PBEsol on HSE06 geometries gives Ir incorporated on the Ga sublattice (Ir_Ga) in monoclinic InGaZnO4 (indium gallium zinc oxide) in P2/m (Ga and Zn ordered in rows, charge 0, spin 1, about Cs symmetry, nucleus: Ir with 5 O at 2.02 to 2.10 Å, part of the defect and with the most spin) (remark: transition-metal guests' couplings missed their lab check; the orbital term is left out, and may be large; the isotropic part lacks core polarization) an anisotropic ¹⁹³Ir hyperfine constant b (A∥ = a + 2b) of -20.8 MHz.
r²SCAN on HSE06 geometries gives an Ir interstitial defect (Ir_i) in corundum (Al2O3) (charge 0, spin 1/2, about C1 symmetry, nucleus: Ir with 5 O at 2.01 to 2.48 Å and 1 Al at 2.18 Å, part of the defect and with the most spin) (remark: transition-metal guests' couplings missed their lab check; this charge is never the stable one; the orbital term is left out, and may be large; the isotropic part lacks core polarization; in a test radical the isotropic part was over 25% off the all-electron value) an anisotropic ¹⁹³Ir hyperfine constant b (A∥ = a + 2b) of -22.5 MHz.